Formula	Symmetry	Case	Theory	Result
InGaAl2O6	R3	neutral Ga-on-Al antisite (site 2 of 2), 40-atom cell, from the pure elements	MACE-MPA-0+D3(BJ) (machine-learned potential)	ΔEf 3.0 eV
ordered In0.5Ga0.5Bi	P4_2/nmc, No. 137	-	SevenNet-l3i5 (machine-learned potential)	bulk elastic modulus 28 GPa
SiSe2	I-42d	-	PBE	bulk elastic modulus 19 GPa
BiSbSeTe2	-	nanosheet	HSE06	ionization potential (IP) 5.5 eV
LuYO3	P3m1, No. 156	(11-20) surface plane, 7.2 Å thick film	HSE06@PBE	ionization potential (IP) 5.8 eV
TiNbRu2	P4/mmm	-	LDA	computed band-gap energy 0.0 eV
TiNb3Mo2C3	P3m1, No. 156	-	PBE	a 3.095 Å; c-axis lattice parameter 14.54 Å
BaMg4Si3	P4/mmm, No. 123	v_Si (q = 0) defect (8-fold site), supercell of 32 atoms	PBE+D4	D(E) averaged from about 0.4 eV below to about 0.4 eV above EF 0.254 states/eV per atom